Computed values

Within r2SCAN with half a core hole, an O atom (neighbours Zn at 1.91 Å (which has 4 O), Zn at 1.96 Å (4 O), In at 2.09 Å (5 O)) in low-density a-InGaZnO4 model with ρ = 4.75 g·cm⁻³ (defect-free, quenched sample 2, 1 eV broadening, energy scale calibrated to ZnO's measured peak) (remark: not checked against measurements; a learned potential made the glass) is found to have a peak cross-section of the O K-edge absorption (the only peak) of 1.05 Mb.
An O atom (bonded to 3 In and 1 Zn at 1.99 to 2.31 Å) in a-InGaZnO (In:Ga:Zn = 3:1:2) (defect-free, quenched sample 1) was studied in HSE06 on r2SCAN geometries (remark: such values missed their lab check; a learned potential made the glass), where its quadrupole coupling C_Q of ¹⁷O equals -1.58 MHz.
6-atom Co cluster on α-cristobalite SiO2(101) with 4.9 F per 100 Å² (lowest form found, unreacted with the surface) was studied in HSE06+D3(BJ)//r2SCAN+rVV10 (remark: the same calculation in r2SCAN+rVV10 missed its lab check; rests on an intact structure that is metastable against reacting with the surface; the program warned about an electronic state), where its energy to split into adsorbed clusters of 4 and 2 atoms equals 3.13 eV.
Within binary-encounter-Bethe (BEB) theory on Hartree-Fock orbitals with an ωB97M-V threshold, gaseous Al(O2CH)3 (name: tris(formato)aluminium) (remark: not checked against measurements) is found to have a total electron-impact ionization cross section at 100 eV of 14.6 Å², a total electron-impact ionization cross section at 200 eV of 12.8 Å², a total electron-impact ionization cross section at 500 eV of 8.06 Å² and a total electron-impact ionization cross section at 1000 eV of 5.03 Å².
the reaction NH3* → NH2* + H* on Rh(111) precovered with 1.3 (Cp) per nm² (1.57 nm² cell) was studied in harmonic transition-state theory on optB88-vdW//rev-vdW-DF2 (remark: the same calculation in rev-vdW-DF2 missed its lab check on clean surfaces' barriers), where its log10 of the forward rate constant in s⁻¹ (200 °C) equals 0.8, its log10 of the forward rate constant in s⁻¹ (300 °C) equals 2.9, its log10 of the forward rate constant in s⁻¹ (400 °C) equals 4.4, its log10 of the backward rate constant in s⁻¹ (300 °C, per site at unit coverages) equals 3.7 and its log10 of the reaction probability per collision from the gas (300 °C, if the layer doesn't block it) equals -4.6.
The reaction Hf* + 4 Cl* + 2 CH3OH(g) → Hf vacancy + HfCl2(OCH3)2(g) + 2 HCl(g) at a top Hf atom (originally bonded to 4 O and 3 Cl) on chlorinated m-HfO2(-111) with 9.2 Cl/nm² (1.31 nm² cell) was studied in HSE06-D3(BJ)//r2SCAN+rVV10 (remark: r2SCAN+rVV10 missed its lab check on which materials etch; includes the strain of a crowded layer; may include a rearrangement of the surface), where its overall reaction energy per atom removed equals 2.18 eV.
Within PBEsol ΔSCF on r2SCAN geometries, Ta substituting for Si (Ta(Si)) in 4H-SiC (4H polytype, charge +1, on the Si site with 4 C at 1.88 to 1.89 Å, atom: C with 3 Si at 1.88 to 1.89 Å and 1 Ta at 2.02 Å, 2.0 Å from the defect) (remark: such values missed their lab check) is found to have a core-level C 1s binding-energy shift (relative to the same site in the perfect crystal) of 0.29 eV and a core-level C 1s binding-energy shift (relative to the mean over C's sites in the perfect crystal) of 0.27 eV.
the first transition state in the aqueous oxidation of the Ge-H bond of Ge(GeH3)(OH)2-H (a cluster model of germanium) by HO2⁻ (3 further explicit waters, etchant at 1 mol/L, multistep oxidation; at this point: Ge-O forms and H transfer) was studied in ωB97M-V/SMD//B3LYP-D4, where its Ge-H Wiberg bond order (bond to the leaving group) equals 0.89, its intrinsic atomic orbital charge on the central Ge equals 1.03 e, its intrinsic atomic orbital charge on the leaving H equals -0.12 e and its Ge-O Wiberg bond order (forming bond) equals 0.11.
Within LAK, oxygen vacancy in TiN(001)/a-Al2O3/TiN(001) stack with 5.2 extra O atoms per nm² (1.9 Å from the electrode's outer plane at interface 1, at a site bonded to 2 Al + 1 Ti, 8.6×10¹³ per cm²) (remark: one site in one model; includes a wider rearrangement of the stack; only its sign was checked against measurements) is found to have a shift of the electron barrier (positive if the effective work function rises) of -0.66 eV.
Within r2SCAN ΔSCF, Nb substituting for Al (Nb(Al)) in corundum (Al2O3) (charge +2, atom: O with 1 Nb at 1.89 Å and 3 Al at 1.90 to 2.08 Å, 1.9 Å from the defect) (remark: such values missed their lab check) is found to have a core-level O 1s binding-energy shift (relative to the perfect crystal) of 1.48 eV, an initial-state part of the O 1s shift (relative to the perfect crystal) of 2.15 eV and a final-state (screening) part of the O 1s shift (relative to the perfect crystal) of -0.67 eV.
Within ωB97X-D3(BJ), gaseous CF2Br2⁺ (doublet, cation of: dibromodifluoromethane) is found to have a C-F distance (center to ligand) of 1.294 Å, a C-Br distance (center to ligand) of 1.951 Å, a Br-C-Br angle of 90 degrees, a Br-C-F angle of 113 degrees and a F-C-F angle of 112 degrees.
Within r2SCAN+rVV10, the band of the umbrella of CH3 bonded to C (3 modes per cell) at the reacting site after the step Si-H* + Hf(NEtMe)4 → Si-Hf(NEtMe)3* + HNEtMe on Si(111), with one H on each top Si atom (1.2 nm² cell) (remark: the product may have lower forms) is found to have a harmonic wavenumber (intensity-weighted mean) of 1379 cm-1.
Within HSE06-D3//r2SCAN+rVV10, SiCl4 adsorbed on bare rutile TiO2(110) (coverage 0.87 per nm², reacted: split into SiCl3 (on O and Ti) and Cl (on Ti), 1 Si-Cl bond opened) (remark: not checked against measurements; depends on the slab's thickness; other products may be lower) is found to have a reactive adsorption energy from the gas (negative if exothermic) of -2.31 eV.
Within B3LYP-D4/C-PCM with 12 explicit outer waters, aqueous-phase [CrO2(O2)(OH)]− (roughly trigonal bipyramidal, singlet, ligand bound by 2 O; ligand, in any protonation state: peroxide) is found to have a mean bond length from Cr to the ligand's O of 1.839 Å, a mean bond length from Cr to oxo of 1.591 Å, a mean bond length from Cr to hydroxide of 1.809 Å, a number of hydrogen bonds donated to the outer waters of 1 and a number of hydrogen bonds accepted from the outer waters of 5.
the gas-phase dissociation MoCl2(CO) → MoCl2 + CO was studied in CCSD(T)//ωB97X-D3(BJ) (remark: not checked against measurements; a ground state's spin is unsure), where its bond dissociation energy at 0 K equals 0.97 eV.
Within ωB97M-V//PBE0-D3(BJ), the gas-phase reaction Zr(NEt2)4 → ZrH(NEt2)3 + EtN=CHMe (remark: not checked against measurements; the saddle lies below the separated products) is found to have an activation enthalpy at 298 K (one step) of 157.5 kJ/mol, a Gibbs energy of activation at 298 K and 1 bar (one step) of 163 kJ/mol, a Gibbs energy of activation at 500 K and 1 bar (one step) of 164 kJ/mol and a Gibbs energy of activation at 700 K and 1 bar (one step) of 165 kJ/mol.
Within r2SCAN ΔSCF, an O atom (neighbours Ga at 1.82 Å (which has 5 O), Zn at 1.93 Å (4 O), In at 2.11 Å (5 O); 2.78 Å from the defect) at an O vacancy (charge +2; the missing O was bonded to 2 In and 1 Zn; nearest metals In at 2.6 Å, In at 2.6 Å, Zn at 2.9 Å, Ga at 3.1 Å and In at 3.5 Å) in amorphous In-Ga-Zn oxide (In:Ga:Zn = 3:1:1) (remark: not checked against measurements; a learned potential made the glass; includes a lasting rearrangement of the glass; without the cell's charged background, about 0.2 eV higher per unit of positive charge) is found to have a core-level O 1s binding-energy shift (relative to its element's mean in the defect-free film) of -0.32 eV.
an isolated pair of neutral Tc and Au atoms (lowest electronic state found, classical scattering by the repulsive part of the potential, by centre-of-mass energy) was studied in scalar-relativistic MP2 (remark: not checked against measurements), where its momentum-transfer cross section (at 100 eV) equals 5.19 Å².
The reaction HF(g) → HF(surface, split or whole) on hydroxylated m-ZrO2(-111) (4.5 bridging OH/nm²) after adsorption of 6.0 HF/nm² (1.33 nm² cell) was studied in RPBE//r2SCAN+rVV10 (remark: not checked against measurements; a rebuilt layer, which a real surface needn't reach), where its mean reaction energy (from zero up to this coverage) equals -0.97 eV and its mean reaction energy (from 4.5 per nm² up to this coverage) equals -0.21 eV.
A Zn atom (neighbours O at 2.07, 2.07, 2.09, 2.11 and 2.22 Å; nearest metal Zn at 2.95 Å; 4.59 Å from the defect) at an O vacancy (charge +1; the missing O was bonded to 3 Ga; nearest metals Ga at 1.9 Å, Ga at 2.1 Å, Ga at 2.4 Å, Ga at 2.8 Å and Zn at 3.1 Å) in amorphous Ga-Zn oxide (Ga:Zn = 2:1) was studied in LAK on r2SCAN geometries (remark: not checked against measurements; a learned potential made the glass; the isotropic part lacks core polarization; this form is never the stable one in HSE06), where its isotropic ⁶⁷Zn hyperfine coupling equals 14.8 MHz, its principal ⁶⁷Zn hyperfine value (smallest in size) equals 14.1 MHz, its principal ⁶⁷Zn hyperfine value (middle in size) equals 14.3 MHz and its principal ⁶⁷Zn hyperfine value (largest in size) equals 16.1 MHz.
Within hybrid DFT (HSE06), Ta on Hf's site in HfZrO4 (P21) (an ordered alloy) (remark: this method missed its lab check on levels) is found to have a zero phonon line (hole capture at charge 0) of 4.68 eV, a relaxation energy (hole capture at charge 0) of 0.89 eV, a mean phonon energy (hole capture at charge 0) of 78 meV, a lower bound on the Huang Rhys factor (hole capture at charge 0) of 11.4, a classical barrier to nonradiative capture (hole capture at charge 0) of 4.05 eV and an emission peak if radiative (hole capture at charge 0) of 3.79 eV.
HF adsorbed on monolayer MoS2 (freestanding) (coverage 0.72 per nm², intact) was studied in r2SCAN+rVV10, where its net Bader charge on the adsorbate equals -0.03 e and its vacuum level shift on adsorption equals 0.39 eV.
Interstitial Fe in wurtzite GaN (P63mc) (charge +1, spin 3/2, about C3v symmetry, nucleus: Ga with 4 N at 1.86 to 2.09 Å and 1 Fe at 2.29 Å, 2.29 Å from the atom with the most spin, mean of 3 alike) was studied in DD-PBE0 on HSE06 geometries (remark: the isotropic part lacks core polarization), where its isotropic ⁶⁹Ga hyperfine coupling a equals -35.8 MHz and its axial ⁶⁹Ga hyperfine coupling b (A∥ = a + 2b) equals 0.56 MHz.
the gas-phase reaction RuCp2 + SiH(NH2)3 → RuHCp + Si(NH2)3(cyclo[CHCHCHCHCH]) (second reactant: a molecular model of a hydride on nitride; surface modeled: silicon nitride) was studied in r2SCAN-D4//ωB97X-D3(BJ) (remark: not checked against measurements; the saddle lies below the separated products; another of the model's groups binds in the highest saddle, which may lie too low), where its activation enthalpy at 298 K (from separated reactants, singlet path) equals 194.8 kJ/mol.